Computed values

r²SCAN run on ScIrPtSn (space group F-43m) finished: formation energy = -0.8 eV/atom
r²SCAN run on rhombohedral Sc2Zn2O5 (space group R3m, rhombohedral) finished: conduction-band effective mass = 0.78 m_e